At the GGA-PBEsol level, Ta-site Zr impurity at the screw dislocation (b = 1/2⟨111⟩) in Ta (tantalum) (Im3̄m) (Burgers vector b = 1/2⟨111⟩, ξ = ⟨111⟩, linear defect density of 1 per 8.5 Å) shows a nearest-neighbor distance of Zr at the dislocation core of 2.83 Å, a q_Löwdin(Zr) at the dislocation core of -0.05 e, a lowest-energy site to core center distance of 1.4 Å and an excess Voronoi cell volume at its preferred segregation site in the solute-free core of 2.5 %.